DFT results

1. pristine copper (111) substrate, surface Cu atom (bonded to H and 9 Cu; level with the adsorbate-free surface's top heavy atom; one of 3 alike) beside adsorbed atomic H, coverage 1.14 × 10¹⁴ cm⁻²: r2SCAN on r2SCAN+rVV10 geometries Bader charge of Cu (ground state) 0.07 e, Bader charge of Cu (with the core hole, counting its charge) 0.56 e